| compound | case | functional | remark | min. recoil energy required for ejection [eV] | ratio of threshold recoil energy to frozen-atom removal energy |
|---|---|---|---|---|---|
| hydrogen-terminated silicon (111) surface (one H per topmost atom) after replacing 7.8 hydrogen atoms per square nanometer with fluorine | recoil ejection of SiF from the surface, kick along the outward normal to the group SiF as a whole, which has 3 Si-Si bonds to the surface and whose Si lies 1.61 Å below the highest atom, 1.15 nm² cell at 0 K | r2SCAN molecular dynamics | this method missed its lab check on differences between elements' cohesive energies; the threshold for a recoil of one of its atoms alone could be quite different | 7.30 | 1.20 |
| clean Mo(110) surface after addition of 3.6 Cl/nm² | recoil ejection of Cl from the surface, kick along the outward normal to the Cl atom, which has 3 Cl-Mo bonds to the surface and is outermost, 0.84 nm² cell at 0 K | r2SCAN molecular dynamics | this method missed its lab check on differences between elements' cohesive energies | 4.59 | 1.03 |
| α-cristobalite SiO2(101) with 4.9 Si-H per nm² | recoil ejection of O from the surface, kick along the outward normal to the O atom, which has 2 O-Si bonds to the surface and lies 1.34 Å below the highest atom, 1.63 nm² cell at 0 K | r2SCAN molecular dynamics | not checked against measurements | 12.2 | 1.28 |
| initially clean TiN(100) surface with O added to a coverage of 1.4 × 10¹⁴ cm⁻² | recoil ejection of O from the surface, kick along the outward normal to the O atom, which has 1 O-Ti bond to the surface and is outermost, 0.71 nm² cell at 0 K | r2SCAN molecular dynamics | not checked against measurements | 8.13 | 1.07 |